Simulation summary

rhombohedral ordered W$_{0.5}$Mo$_{0.5}$S$_{1.5}$Te$_{0.5}$ (R3m) was studied in r2SCAN+rVV10, where its unit-cell edge length a equals 3.255 Å and its cell length c equals 38.62 Å.